PBEsol predicts that the band of the O-H stretch of weakly hydrogen-bonded OH bonded to Ru and Si (one mode per cell) at the reacting site after the step O-H* + Ru(EtCp)(dmpd) → O-Ru(dmpd)* + EtCpH (dmpd = 2,4-dimethylpentadienyl) on α-cristobalite SiO2(101) with 4.9 single silanols per nm² (1.6 nm² cell) (remark: not checked against measurements; the product may have lower forms; rough, from few k-points) has a sum of the two in-plane components of the infrared intensity per cell of 720 km/mol.

PBEsol gives the band of the twist of SiH2 bonded to two Si (mixed with the rock of SiH3 bonded to Si; one mode per cell) at the reacting site after the step Si2H6(g) → Si2H5* + H* (at an adatom and the nearest rest atom (bare Si and bare Si)) on bare Si(111)-2×2 with adatoms (A$_{cell}$ = 1.5 nm²) (remark: not checked against measurements; the product may have lower forms) a surface-normal component of the infrared intensity per cell of 11 km/mol.